First-principles data

Mn8Ge (Fmmm) by DFT (r2SCAN) → Mn 3d partial density of states at the Fermi level per eV per Mn atom 0.48, Ge 4s partial density of states at the Fermi level per eV per Ge atom 0.029, Ge 4p partial density of states at the Fermi level per eV per Ge atom 0.21